crystal, space group, method, cell volume per atom [Å^3/atom]
orthorhombic MgSiSb2, "Pna21, no. 33", r2SCAN, 30.3